Computed values

gold dialuminide (space group Fm-3m), point defect Ti_Au, chemical potentials bounded by the elemental phases or spontaneous vacancy formation, competing compounds not considered by optB86b-vdW on r2SCAN geometries (remark: not checked against measurements) -> dissolution energy of Ti from bulk Ti (Au-rich) 3.39 eV, dissolution energy of Ti from bulk Ti (Al-rich) 2.06 eV
molybdenum monocarbide (space group P-6m2), point defect W_i by DFT (r2SCAN) (remark: not checked against measurements; it pushes an atom of Mo off its site) -> dissolution energy of W, referenced to bulk W 9.05 eV
titanium disilicide (space group Cmcm), point defect Sn_Ti, chemical potentials bounded by the elemental phases or spontaneous vacancy formation, competing compounds not considered by DFT (r2SCAN) (remark: not checked against measurements) -> dissolution energy of Sn from bulk Sn (Ti-rich) 6.25 eV, dissolution energy of Sn from bulk Sn (Si-rich) 4.83 eV
titanium trialuminide (space group I4/mmm), point defect Be_Al, lowest of the nonequivalent sites, elemental-reference or zero-vacancy-energy bounds for the rich limits, equilibrium with other compounds disregarded by DFT (r2SCAN) (remark: not checked against measurements) -> dissolution energy of Be from bulk Be (Ti-rich) 0.42 eV, dissolution energy of Be from bulk Be (Al-rich) 1.00 eV
nickel monosilicide (space group Pnma), iodine trapped by the nickel vacancy, I with 5 Ni and 4 Si neighbors, one Si leaving its site to form the antisite Si_Ni, incl. vacancy formation, μ_I from I2(g), μ_Ni from pure Ni by RPBE on rescaled r2SCAN geometries (remark: not checked against measurements) -> energy of solution ΔE_sol (ZPE not included) 6.42 eV, dissolution energy with r2SCAN zero-point correction 6.44 eV
tantalum(III) nitride (space group P-62m), point defect Ga_i by RPBE on r2SCAN geometries (remark: not checked against measurements; may not be converged with the cell's size; it pushes an atom of N off its site) -> dissolution energy of Ga, referenced to bulk Ga 7.62 eV
niobium disilicide (space group P6222), point defect Al_Nb by optB86b-vdW on r2SCAN geometries (remark: not checked against measurements) -> solution energy of Al relative to bulk Al and bulk Nb 3.07 eV
RuAl (space group Pm-3m), Bi on Al's site, rich limits set by the pure elements or spontaneous vacancies, ignoring other compounds by RPBE on r2SCAN geometries (remark: not checked against measurements) -> dissolution energy of Bi from bulk Bi (Ru-rich) 1.67 eV, dissolution energy of Bi from bulk Bi (Al-rich) 2.94 eV
V2N (space group P-31m), Fe on V's site, rich limits set by the pure elements or spontaneous vacancies, ignoring other compounds by DFT (r2SCAN) (remark: not checked against measurements) -> dissolution energy of Fe from bulk Fe (V-rich) 1.83 eV, dissolution energy of Fe from bulk Fe (N-rich) 0.19 eV
dinickel silicide (space group Pnma), point defect Ru_Si, chemical potentials bounded by the elemental phases or spontaneous vacancy formation, competing compounds not considered by DFT (r2SCAN) (remark: not checked against measurements) -> dissolution energy of Ru from bulk Ru (Ni-rich) 1.43 eV, dissolution energy of Ru from bulk Ru (Si-rich) 3.01 eV
additional titanium atom in an amorphous Si-rich SiN:H matrix with 13 atomic percent hydrogen, q = +2, midgap Fermi level, mean over the most stable site in each supercell by DD-PBE0 on r2SCAN geometries (remark: not checked against measurements; the glass is a bond-switching model) -> E_sol vs. isolated Ti atom -2.89 eV
Al1 Sc1 (space group Pm-3m), point defect S_i, energetically preferred site, S with 2 Al and 4 Sc neighbors, referenced to S2 gas by DFT (r2SCAN) (remark: not checked against measurements) -> energy of solution ΔE_sol (ZPE not included) -1.06 eV, E_sol (with ZPE) -1.01 eV
Zr (space group P63/mmc), Ge on Zr's site by PBEsol on r2SCAN geometries (remark: not checked against measurements) -> dissolution energy of Ge, referenced to bulk Ge -1.28 eV
Ag (space group Fm-3m), C trapped at a vacancy, C next to 6 Ag, including the vacancy's formation, C taken from diamond by r2SCAN+rVV10 on rescaled r2SCAN geometries (remark: not checked against measurements; a site further from the vacancy may bind it more) -> energy of solution ΔE_sol (ZPE not included) 4.99 eV
trimolybdenum silicide (space group Pm-3n), point defect Bi_Mo by optB86b-vdW on r2SCAN geometries (remark: not checked against measurements) -> solution energy of Bi relative to bulk Bi and bulk Mo 4.96 eV
TiAlN2 (space group I41/amd), Cl trapped at a vacancy of Ti, Cl next to 6 N and 3 Ti and 1 Al, one Al atom moved from its own site to a site of Ti, including the vacancy's formation, Cl taken from Cl2 gas, removed Ti referred to the pure element by PBEsol on rescaled r2SCAN geometries (remark: not checked against measurements) -> energy of solution ΔE_sol (ZPE not included) 8.20 eV, dissolution energy with r2SCAN zero-point correction 8.25 eV
iridium(IV) oxide (space group P42/mnm), point defect Rh_Ir, chemical potentials bounded by the elemental phases or spontaneous vacancy formation, competing compounds not considered by DFT (r2SCAN) (remark: not checked against measurements) -> dissolution energy of Rh from bulk Rh (Ir-rich) -0.22 eV, dissolution energy of Rh from bulk Rh (O-rich) -3.08 eV
amorphous LaAlO3, one He atom, at one cell's lowest site, centred 2.5 Å from the nearest atom of the undisturbed glass, closest contact He to O 2.53 Å by r2SCAN on r2SCAN+rVV10 geometries (remark: not checked against measurements; a learned potential made the glass) -> solution energy (relative to the free gas, negative if bound) 0.27 eV
NbB2 (space group P6/mmm), interstitial O, most stable site, O next to 2 B, O taken from O2 gas by r2SCAN+rVV10 on rescaled r2SCAN geometries (remark: not checked against measurements; the real crystal is probably full of vacancies, unlike this ideal one) -> energy of solution ΔE_sol (ZPE not included) 1.60 eV, dissolution energy with r2SCAN zero-point correction 1.67 eV
RhAl (space group Pm-3m), Fe on Al's site by DFT (r2SCAN) (remark: not checked against measurements) -> solution energy of Fe relative to bulk Fe and bulk Al 1.76 eV
Ti2AlN (space group P63/mmc), interstitial Fe by PBEsol on r2SCAN geometries (remark: not checked against measurements) -> dissolution energy of Fe, referenced to bulk Fe 1.91 eV
N3 Ta4 (space group I4/mmm), point defect Os_i, ordered-vacancy NaCl-type structure by DFT (r2SCAN) (remark: not checked against measurements; the ideal crystal is unstable in this method) -> dissolution energy of Os, referenced to bulk Os 7.11 eV
Al3 Ni2 (space group P-3m1), point defect K_Ni, chemical potentials bounded by the elemental phases or spontaneous vacancy formation, competing compounds not considered by PBEsol on r2SCAN geometries (remark: not checked against measurements) -> dissolution energy of K from bulk K (Ni-rich) 6.41 eV, dissolution energy of K from bulk K (Al-rich) 4.85 eV
C1 N1 Ti2 (space group I41/amd), point defect Ir_i, chemically ordered alloy by DFT (r2SCAN) (remark: not checked against measurements) -> dissolution energy of Ir, referenced to bulk Ir 9.65 eV